Within r2SCAN meta-GGA, La2Pt4Ga3Si (space group P-4m2) (remark: elastically unstable) is found to have a ρ of 11.2 g cm⁻³.